r2SCAN+rVV10 run on initially bare Rh(111), after adsorbing 1.3 N per nm², reaction N(g) → N(surface), 0.75 nm² cell (remark: this method missed its lab check; its electronic state is in doubt; r2SCAN+rVV10's magnetism here may be an artefact) finished: mean energy change of the reaction on going from zero to this coverage = -5.39 eV
RPBE//r2SCAN+rVV10 run on bare ZrO₂(001) (monoclinic, rearranged, 5.6 O replaced per nm², 2 Br added per O removed), reaction O(surface) + 2 HBr(g) → 2 Br(surface) + H2O(g), 1.07 nm² cell (remark: not checked against measurements; a rebuilt layer, which a real surface needn't reach) finished: mean energy change of the reaction on going from zero to this coverage = -0.43 eV, average ΔE of reaction over the coverage range from 2.8 per nm² to the present coverage = 0.06 eV